DFT results

With r2SCAN-D4//ωB97X-D3(BJ), we obtain for the gas-phase ion-pair formation e⁻ + GaMe(OMe)2 → GaMe(OMe)⁺ + OCH3⁻ + e⁻ (remark: not checked against measurements) a thermochemical onset at 0 K of 8.90 eV. Calculations on W on Ag's site in Ag (space group Fm-3m) with RPBE (remark: the same calculation in PBEsol missed its lab check) yield a V_rel of -2.6 Å3, a strain derivative of the formation energy under tensile biaxial strain in the (111) plane of 14 meV/% and a strain coefficient of the formation energy for uniaxial stress along [100], tension positive of 2 meV/%. With PBEsol ΔSCF on r2SCAN+rVV10 geometries, we obtain for a surface O atom (bonded to H and Hf, and to Al of the adsorbate; accepting an H bond from O; level with the adsorbate-free surface's top heavy atom) beside intact adsorbed AlMe2(OiPr) on hydroxylated m-HfO2(-111) slab with 2.3 singly coordinated and 2.3 bridge-bonded OH groups per nm² of surface (adsorbate coverage of 0.76 per nm²) (remark: its lab check passed, but had no case like this) an E_B(O 1s) (adsorbate-free surface E_vac = 0, calibrated to one experimental line) of 537.36 eV and an O 1s binding energy shift relative to the substrate peak of 2.02 eV. With GGA-PBEsol, we obtain for randomly placed Cu atoms on Al sites in RhAl (space group Pm-3m) (6.1 per 100 lattice sites, or 12% of the Al sites) a typical Cu–Cu nearest-neighbor distance of 3.35 Å, a typical separation of Cu from its nearest Al neighbour of 2.92 Å, a typical separation of Cu from its nearest Rh neighbour of 2.57 Å, a typical Al–Al nearest-neighbor distance of 2.96 Å, a typical separation of Al from its nearest Rh neighbour of 2.53 Å and a typical Rh–Rh nearest-neighbor distance of 2.94 Å.